Computed values

compound & space group & system & functional & remark & result \\
\hline
Ni$_3$Co$_3$Fe$_2$ & P4mm & - & SevenNet-0 (machine-learned potential) & - & single-crystal elastic constant C44 72.69 GPa; isotropic Poisson ratio (VRH) 0.369 \\
LaCe$_2$O$_3$ & P$\bar{3}$m1 & neutral interstitial La (La$_{\mathrm{i}}$), 24-atom cell, μ$_i$ = μ$_i$(pure element) & GGA-PBEsol & - & defect formation energy 8.54 eV \\
InCu$_2$Ag$_3$ & P$\bar{6}$m2 & neutral Cu-on-In antisite (CuIn), 24-atom cell, μ$_i$ = μ$_i$(pure element) & PET-OMAD-S (machine-learned potential) & - & defect formation energy -0.48 eV \\
Cu$_3$Mn$_2$(100) surface & C2/m & film thickness 7.3 Å & GGA-PBE & - & electronic density of states near the Fermi level (within about 0.2 eV) 0.776 states/eV per atom; spin polarization near the Fermi level -36.42 %; maximum local spin moment 4.161 Bohr magnetons \\
Ti$_3$HfO$_8$ & Cm & Sb substitutional on Ti (SbTi) (site 3 of 3), dopant: Sb, 16.7% & GGA-PBEsol & doubtful: the moment doesn't fit the electron count, so bands are partly filled on this k-mesh & cell spin magnetic moment 0.818 Bohr magnetons; maximum local spin moment 0.188 Bohr magnetons \\
Al2AsP & P3m1 & In substituting for Al (site 5 of 6), 1 in 18 & GGA-PBE & doubtful: it includes the strain energy of another functional's geometry & energy of substitution 0.76 eV \\
S4 V1 W1 & P-6m2, no. 187 & neutral Cu interstitial, 24-atom cell & LDA & doubtful & electronic density of states near the Fermi level (within about 0.4 eV) 0.311 states/eV per atom \\
Al$_4$ZnPd(11$\bar{2}$0) surface & R$\bar{3}$m & film thickness 4.2 Å & GGA-PBEsol & - & vacuum work function 4.48 eV \\